DFT results

| compound | space group | case | theory | result |
|---|---|---|---|---|
| CoNiCuAl3 | C2, #5 | Ge-for-Ni substitution, 1 in 4 | GGA-PBEsol | lattice parameter along the a axis 4.102 Å; unit cell dimension b 12.32 Å; cell length c 2.910 Å; avg. dopant–NN distance (8 neighbors) 2.632 Å; change in average atomic volume 2.747 % |
| C11b NbSi2 | - | - | GGA-PBEsol | lattice parameter along the a axis 3.254 Å; cell length c 8.199 Å |
| NiAs2 | - | (001)-oriented film, about 9 Å thick | GGA-PBEsol | lattice parameter along the a axis 4.734 Å; unit cell dimension b 5.760 Å; mean NN distance 2.274 Å; out-of-plane distance between the outermost atoms 6.896 Å |
| ordered Ta0.5Nb0.5C | R-3m, #166 | - | LDA | lattice parameter along the a axis 3.131 Å; cell length c 15.34 Å |